Simulation summary

ZrPaBa₂O₆ (P4/mmm)
functional: r²SCAN
number of electrons in occupied 5p states per Ba atom: 5.9
occupied Ba 5p band center relative to the Fermi level: -15.28 eV
number of electrons in occupied 6d states per Pa atom: 1.5
occupied Pa 6d band center relative to the Fermi level: -6.79 eV
number of electrons in occupied 5f states per Pa atom: 1.9
occupied Pa 5f band center relative to the Fermi level: -3.17 eV

PdYGe₂ (Immm)
functional: r²SCAN
number of electrons in occupied 4p states per Ge atom: 2.8
occupied Ge 4p band center relative to the Fermi level: -3.38 eV